{"compound": "CaY5As4", "space_group": "P-3m1, trigonal", "system": "compare: mixture", "method": "RPBE", "volume in RPBE [Å³ per atom]": 29.08, "formation energy in RPBE [eV per atom]": -1.168}
{"compound": "Ni3CdInS2", "space_group": "R-3m, rhombohedral", "system": "compare: mixture", "method": "RPBE", "volume in RPBE [Å³ per atom]": 17.38, "formation energy in RPBE [eV per atom]": -0.339}
{"compound": "LiIn3Bi", "space_group": "P4mm, tetragonal", "system": "compare: mixture", "method": "RPBE", "volume in RPBE [Å³ per atom]": 27.20, "formation energy in RPBE [eV per atom]": -0.141}
{"compound": "TbMgNiH4", "space_group": "P213", "system": "compare: mixture", "method": "RPBE", "remark": "4f levels left out", "volume in RPBE [Å³ per atom]": 10.95, "formation energy in RPBE [eV per atom]": -0.268}